r2SCAN+rVV10 run on H-covered AlN(000-1), reaction InCH3(g) → InCH3* (adsorption of a growth species), H on three top atoms in four, 1.00 nm² cell finished: shortest bond from the adsorbed In to the surface's N = 2.41 Å